DFT results

We ran DFT (PBEsol) on tetragonal VNi (space group P4/mmm, no. 123) and found that its Debye temperature from elastic wave velocities is 502.0 K.

We ran DFT-LDA on orthorhombic Sc2Se2Te (space group Immm, no. 71) and found that its Debye temperature from elastic wave velocities is 286.4 K.

When orthorhombic V2Pt3 (space group Cmcm, no. 63) (lattice parameters set to V2Ni3 values) is calculated with r2SCAN meta-GGA, the Debye temperature from elastic wave velocities is 505.4 K.

We ran SevenNet-l3i5 (machine-learned potential) on trigonal Ba3OS2 (space group P-3m1, no. 164) (ordering with P3m1 symmetry, 17% of pairs unlike) and found that its Debye temperature from elastic wave velocities is 231.3 K.